Simulation summary

Mo in Im-3m, cleavage through a sheet of Re on Mo sites in the (100) plane, 1 Re per 4 primitive in-plane unit cells (planar density 2.52 × 10¹⁴ cm⁻²), electrically neutral cell, fracture plane between layers initially 1.58 Å apart by RPBE on rescaled r2SCAN geometries (remark: not checked against measurements; may be of another magnetic state) → relaxed work of separation (both faces together) 5.98 J/m²